| Formula | Theory | Na root mean square displacement (1D RMSD) at 298 K [Å] | Mg root mean square displacement (1D RMSD) at 298 K [Å] | F root mean square displacement (1D RMSD) at 298 K [Å] |
|---|---|---|---|---|
| orthorhombic perovskite sodium magnesium fluoride | r²SCAN | 0.119 | 0.077 | 0.103 |